Simulation summary

With LDA, we obtain for bismuth copper oxysulfide (BiCuOS) (P4/nmm, tetragonal) (remark: doubtful: it includes the strain energy of another functional's geometry) a heat of formation of -0.90 eV atom⁻¹.

Calculations on Mg2SnZn2O5 (R3m) with PBEsol yield a heat of formation of -1.78 eV atom⁻¹.

With RPA@PBEsol, we obtain for MnFeS2 (P-4m2, tetragonal) (remark: doubtful: it includes the strain energy of another functional's geometry) a heat of formation of -0.64 eV atom⁻¹.

With r²SCAN, we obtain for VSn (I4/mmm, tetragonal) a heat of formation of -0.03 eV atom⁻¹.

With SCAN, we obtain for Ta3TiC2 (Pm, monoclinic) (remark: doubtful: it includes the strain energy of another functional's geometry) a heat of formation of -0.66 eV atom⁻¹.

With AM05, we obtain for SnNbGe2 (Pmc21) a heat of formation of -0.06 eV atom⁻¹.

Calculations on ZrRu6Si4 (P-6m2, hexagonal) with BEEF-vdW yield a heat of formation of -0.56 eV atom⁻¹.

Calculations on Ta2MoSi2 (P4/mbm) with LDA yield a heat of formation of -0.53 eV atom⁻¹.

With BEEF-vdW, we obtain for Re3FeB4 (Pm, monoclinic) (remark: doubtful) a heat of formation of -0.19 eV atom⁻¹.

Calculations on InB3P2Sb2 (C2, monoclinic) with r²SCAN yield a heat of formation of 0.16 eV atom⁻¹.

Calculations on ordered Cd0.25Hg0.75S0.25Se0.25Te0.5 (Amm2, orthorhombic) with PBEsol yield a heat of formation of -0.23 eV atom⁻¹.

With r²SCAN, we obtain for Hf5Hg (P4/mmm, tetragonal) a heat of formation of -0.04 eV atom⁻¹.

Calculations on ScBr2I (C2/m) with r²SCAN+rVV10 yield a heat of formation of -1.68 eV atom⁻¹.

With vdW-DF-cx, we obtain for ZrNb2MoS8 (P3m1, trigonal) (remark: doubtful: it includes the strain energy of another functional's geometry) a heat of formation of -1.27 eV atom⁻¹.

With MS-PBEl, we obtain for ordered Cs0.5Rb0.5AgTe (P-3m1, trigonal) a heat of formation of -0.69 eV atom⁻¹.

With LDA, we obtain for Sc6Sn2N (Fm-3m) a heat of formation of -1.01 eV atom⁻¹.

Calculations on ordered Hf0.25Zr0.75Pd2 (Immm, orthorhombic) with r²SCAN+SOC yield a heat of formation of -0.80 eV atom⁻¹.

Calculations on MgHfPd2 (Fm-3m) with SCAN+rVV10 yield a heat of formation of -0.80 eV atom⁻¹.

Calculations on ordered Ba0.75Ca0.25 (P-6m2, hexagonal) with HSE06 yield a heat of formation of 0.05 eV atom⁻¹.

Calculations on TiTaZnC (R3m) with TM yield a heat of formation of -0.51 eV atom⁻¹.

Calculations on RuTiCN (Amm2, orthorhombic) with PET-OMat-S (machine-learned potential) yield a heat of formation of -0.28 eV atom⁻¹.

Calculations on Ba4CoCuAg2N2 (I4/mmm) with HSE06 yield a heat of formation of -0.16 eV atom⁻¹.

Calculations on In2ScAlO6 (R-3, rhombohedral) with PBEsol yield a heat of formation of -2.40 eV atom⁻¹.

With PBEsol, we obtain for ordered In0.625Al0.375As (Cm, monoclinic) a heat of formation of -0.27 eV atom⁻¹.